First-principles data

DFT (r2SCAN) predicts that TiHf₂NbO₈ (Cmm2) has an a of 6.701 Å, a b-axis lattice constant of 6.761 Å, a lattice parameter c of 6.276 Å, a density of 7.308 g/cm³ and a mean nearest-neighbor separation of 2.016 Å.
hybrid DFT (HSE06) predicts that BaTiO₃ (Pm) has a calculated minimum direct band gap of 3.709 eV. Experimentally, BaTiO3 (tetragonal, P4mm) has a smallest direct gap of 3.05 eV (single crystal, 298 K, from k^2 extrapolation, optical absorption edge).
PBE+SOC predicts that AuTlTe₂ (I-4m2) has a DOS near E_F (about ±0.2 eV) of 0.598 states/eV per atom and a mean Fermi speed of 5.234 10⁵ m/s.
PBE+U predicts that CrAl3O6 (R3) (at 6 GPa) has a net magnetization of 0.30 μB/atom.